Calculated properties

With PBEsol (partly with r2SCAN force constants) + T-matrix and Boltzmann transport, we obtain for Sb incorporated on the Ga sublattice (SbGa) in ZnInGaO₄ (IGZO) (R3m) (modeled as ordered, net charge +2 per defect, ignoring phonon scattering by free carriers, mean over all directions) (remark: the same calculation in r2SCAN missed its lab check on dopants that give free carriers; the defect's scattering is probably a little low; the real, disordered material conducts heat much less well) a threshold defect concentration (lowering the lattice thermal conductivity at 300 K by 10%) of 8.2e+19 cm⁻³.
With rev-vdW-DF2, we obtain for dissociation of adsorbed SiHOC(CH₃)(CHC(CH₃)(O)) into adsorbed acetylacetonate (acac) and adsorbed SiH on the Ni/Si-terminated (111) surface of NiSi (acac: acetylacetonate) a O-Si distance in the transition state (breaking bond) of 2.30 Å, a magnitude of the transition state's imaginary frequency (rigid slab) of 92 cm-1, a net Bader charge on the adsorbate in the transition state of -1.74 e and a zero-point correction to the forward barrier of -0.04 eV.